DFT results

one W atom on free-standing monolayer 1H-MoS2 with two S vacancies, one in each face and as close as they can be, at the transition state for passing through
functional: r2SCAN+rVV10
magnitude of z relative to the sheet midplane: 0.43 Å
net Bader charge of W: 0.26 e
local magnetic moment on the W atom from Hirshfeld partitioning: 0.00 μB
total spin moment M_tot: 0 μB
d_min(W–Mo): 2.22 Å
d_min(W–S): 2.65 Å

single Ga adatom on a free-standing pristine 1H-MoTe₂ monolayer, where it lands
functional: r2SCAN+rVV10
remark: this method missed its lab check
magnitude of z relative to the sheet midplane: 3.71 Å

single W atom on freestanding pristine monolayer InSe, where it lands
functional: r2SCAN+rVV10
remark: this method missed its lab check
magnitude of z relative to the sheet midplane: 4.33 Å

free-standing h-BN monolayer with one hexagonal ring removed and its 6 rim atoms each terminated with one H, plus one Au adatom, where it lands
functional: r2SCAN+rVV10
remark: this method missed its lab check
magnitude of z relative to the sheet midplane: 1.86 Å